[r2SCAN+rVV10//rev-vdW-DF2] solid Rh(C12H21Si)(C2H4)2 (C12H21Si has SMILES Cc1c(C)c([Si](C)(C)C)[c-](C)c1C), molecular crystal, space group P-1, 2 formula units per primitive cell (remark: the same calculation in rev-vdW-DF2 missed its lab check on differences between like compounds): E_sub (no ZPE or thermal corrections) = 117.5 kJ/mol, estimated sublimation enthalpy ΔH_sub at 298 K (static ΔE_sub − 2RT) = 112.6 kJ/mol
[PBE0-D4//rev-vdW-DF2] solid W(C5H15N2Si)(NtBu)2Br (C5H15N2Si has SMILES CN(C)[N-][Si](C)(C)C), crystalline molecular solid, P21/c, 4 formula units per primitive unit cell, crystallographic disorder removed in the model (remark: the same calculation in rev-vdW-DF2 missed its lab check on differences between like compounds): E_sub (no ZPE or thermal corrections) = 105.4 kJ/mol, estimated sublimation enthalpy ΔH_sub at 298 K (static ΔE_sub − 2RT) = 100.5 kJ/mol, D4 contribution to ΔE_sub (static) = 112.4 kJ/mol
[r2SCAN+rVV10//rev-vdW-DF2] solid Ir(C12H21Si)(C2H4)2 (C12H21Si has SMILES Cc1c(C)c([Si](C)(C)C)[c-](C)c1C), molecular crystal, space group P-1, 2 formula units per primitive cell, hypothetical packing copied from the Rh analogue (remark: the same calculation in rev-vdW-DF2 missed its lab check on differences between like compounds): E_sub (no ZPE or thermal corrections) = 119.4 kJ/mol, estimated sublimation enthalpy ΔH_sub at 298 K (static ΔE_sub − 2RT) = 114.4 kJ/mol
[r2SCAN-D4//rev-vdW-DF2] the sublimation 1/4 Mo4F20(s) → MoF5(g), molecular crystal, space group C2/m, 1 formula unit per primitive cell (remark: the same calculation in rev-vdW-DF2 missed its lab check on differences between like compounds): E_sub (no ZPE or thermal corrections) = 116.4 kJ/mol, sublimation enthalpy ΔH_sub at 298 K = 111.3 kJ/mol
[r2SCAN+rVV10//rev-vdW-DF2] solid Zr(C7H13N2)2(NEt2)2 (C7H13N2 has SMILES CN=C(C)C=C(C)[N-]C), P21/c phase, molecular solid, 4 formula units in each primitive cell (remark: the same calculation in rev-vdW-DF2 missed its lab check on differences between like compounds): E_sub (no ZPE or thermal corrections) = 154.1 kJ/mol, estimated sublimation enthalpy ΔH_sub at 298 K (static ΔE_sub − 2RT) = 149.2 kJ/mol
[r2SCAN-D4//rev-vdW-DF2] solid Ga(hmds)(C7H13N)H2 (C7H13N has SMILES C1CN2CCC1CC2), P21/c phase, molecular solid, 4 formula units in each primitive cell (remark: the same calculation in rev-vdW-DF2 missed its lab check on differences between like compounds): E_sub (no ZPE or thermal corrections) = 116.7 kJ/mol, estimated sublimation enthalpy ΔH_sub at 298 K (static ΔE_sub − 2RT) = 111.7 kJ/mol, D4 contribution to ΔE_sub (static) = 76.8 kJ/mol
[PBE0-D4//rev-vdW-DF2] sublimation 1/2 In2(C7H17N2O)2(Me)4(s) → InC9H23N2O(g) (C7H17N2O has SMILES CN(C)CC([O-])CN(C)C), molecular crystal, space group P-1, 1 formula unit per primitive cell, an ordered model of a disordered crystal (remark: the same calculation in rev-vdW-DF2 missed its lab check on differences between like compounds): E_sub (no ZPE or thermal corrections) = 148.2 kJ/mol, sublimation enthalpy ΔH_sub at 298 K = 143.7 kJ/mol
[r2SCAN+rVV10//rev-vdW-DF2] solid Al(C8H13O3)3 (C8H13O3 has SMILES CC([O-])=CC(=O)OC(C)(C)C), P21/c phase, molecular solid, 4 formula units in each primitive cell (remark: the same calculation in rev-vdW-DF2 missed its lab check on differences between like compounds; the volume may be wrong, to judge by measurements): E_sub (no ZPE or thermal corrections) = 166.7 kJ/mol, estimated sublimation enthalpy ΔH_sub at 298 K (static ΔE_sub − 2RT) = 161.7 kJ/mol
[PBE0-D4//rev-vdW-DF2] sublimation 1/2 Ga2(C4H7O3)2(Me)4(s) → GaC6H13O3(g) (C4H7O3 has SMILES COC(=O)C(C)[O-]), P21/c phase, molecular solid, 2 formula units in each primitive cell (remark: the same calculation in rev-vdW-DF2 missed its lab check on differences between like compounds): E_sub (no ZPE or thermal corrections) = 126.5 kJ/mol, sublimation enthalpy ΔH_sub at 298 K = 119.2 kJ/mol
[r2SCAN-D4//rev-vdW-DF2] the sublimation 1/2 Al2(C7H16NO2)2(Me)4(s) → AlC9H22NO2(g) (C7H16NO2 has SMILES COCCNCC(C)(C)[O-]), molecular crystal, space group P-1, 2 formula units per primitive cell (remark: the same calculation in rev-vdW-DF2 missed its lab check on differences between like compounds): E_sub (no ZPE or thermal corrections) = 133.0 kJ/mol, estimated sublimation enthalpy ΔH_sub at 298 K (static ΔE_sub − 2RT) = 128.0 kJ/mol
[rev-vdW-DF2] sublimation Cu2(C8H17N2O)2(s) → Cu2(C8H17N2O)2(g) (C8H17N2O has SMILES COC(=NC(C)C)[N-]C(C)C), P-1 phase, molecular solid, 4 formula units in each primitive cell (remark: this method missed its lab check on differences between like compounds; this functional's sublimation energies depend on the pseudopotentials): E_sub (no ZPE or thermal corrections) = 143.1 kJ/mol, estimated sublimation enthalpy ΔH_sub at 298 K (static ΔE_sub − 2RT) = 138.1 kJ/mol, static sublimation energy without molecular relaxation = 151.5 kJ/mol, single-molecule energy change on optimisation in vacuo from the solid-state geometry = -8.4 kJ/mol
[PBE0-D4//rev-vdW-DF2] solid Ru(C4H6)(CO)3 (C4H6 has SMILES C=CC=C), molecular crystal, space group Pnma, 4 formula units per primitive cell, hypothetical packing copied from the Fe analogue (remark: the same calculation in rev-vdW-DF2 missed its lab check on differences between like compounds): E_sub (no ZPE or thermal corrections) = 65.3 kJ/mol, sublimation enthalpy ΔH_sub at 298 K = 59.9 kJ/mol, D4 contribution to ΔE_sub (static) = 69.2 kJ/mol
[rev-vdW-DF2] sublimation 1/2 Zr2(C6H15NSi)2(NMe2)4(s) → ZrC10H27N3Si(g) (C6H15NSi has SMILES CC(C)(C)[Si](C)(C)[N-2]), P21/c phase, molecular solid, 2 formula units in each primitive cell (remark: this method missed its lab check on differences between like compounds; this functional's sublimation energies depend on the pseudopotentials): E_sub (no ZPE or thermal corrections) = 307.9 kJ/mol, sublimation enthalpy ΔH_sub at 298 K = 303.9 kJ/mol
[rev-vdW-DF2] sublimation Al2(NEt2)2H4(s) → Al2(NEt2)2H4(g), P21/c phase, molecular solid, 2 formula units in each primitive cell (remark: this method missed its lab check on differences between like compounds; this functional's sublimation energies depend on the pseudopotentials): E_sub (no ZPE or thermal corrections) = 97.4 kJ/mol, sublimation enthalpy ΔH_sub at 298 K = 93.5 kJ/mol, static sublimation energy without molecular relaxation = 98.9 kJ/mol, single-molecule energy change on optimisation in vacuo from the solid-state geometry = -1.5 kJ/mol
[r2SCAN-D4//rev-vdW-DF2] solid Ti(mmp)2(OtBu)2, molecular crystal, space group P212121, 4 formula units per primitive cell, hypothetical packing copied from the Hf analogue, an ordered model of a disordered crystal (remark: the same calculation in rev-vdW-DF2 missed its lab check on differences between like compounds): E_sub (no ZPE or thermal corrections) = 106.6 kJ/mol, estimated sublimation enthalpy ΔH_sub at 298 K (static ΔE_sub − 2RT) = 101.6 kJ/mol, D4 contribution to ΔE_sub (static) = 80.0 kJ/mol
[r2SCAN+rVV10//rev-vdW-DF2] Re(CO)5Br in the solid state, crystal of discrete molecules packed in Pnma, primitive cell of 4 f.u. (remark: the same calculation in rev-vdW-DF2 missed its lab check on differences between like compounds): E_sub (no ZPE or thermal corrections) = 100.6 kJ/mol, sublimation enthalpy ΔH_sub at 298 K = 95.9 kJ/mol